one N atom replacing one O atom in a-InGaZnO4 at a reduced density of 5.24 g/cm³, at the oxygen site bound to gallium at 1.86 and 1.90 Å and to zinc at 2.03 and 2.27 Å prior to defect formation | r2SCAN (remark: a learned potential made the glass; not checked against measurements, and a related check on crystals missed; the RPA puts such levels lower in energy; one site in one model; includes a lasting rearrangement of the glass) | E_CBM - E(+/−): 1.23 eV